Computed values

- Li2KAs (Pmmn, orthorhombic): HSE06 hybrid DFT atomic volume 23.3 Å³ per atom
- SrSnN (P4/nmm): DFT (PBEsol) calculated E_g 0.00 eV
- HfAg2BaSeS3 (P1, triclinic): AM05 atomic volume 25.2 Å³ per atom
- stannite ZnAg2SiS4: PET-OMAD-S (machine-learned potential) (remark: without LO-TO splitting) top zone-centre optical mode 497 cm-1